Compound	Symmetry	Method	Remark	Formation energy [eV/atom]
monoclinic Ru₂O₃	C2/c	DFT (PBE)	-	-0.74
TaNbAsP	Cm	DFT (PBE)	doubtful: it includes the strain energy of another functional's geometry	-0.76
monoclinic CoPt₇Si₈	Pm	DFT (PBE)	-	-0.66
tetragonal LuPtNiSi₂	I4mm	DFT (LDA)	-	-0.84